First-principles data

Measurements on unstrained C (diamond, Fd-3m) find an electron mass of 0.386 m_e (single crystal, conductivity, time-resolved cyclotron resonance). At the r²SCAN level, cubic diamond (carbon) (-3% biaxial strain parallel to (001)) shows an electron effective mass of 0.37 m_0.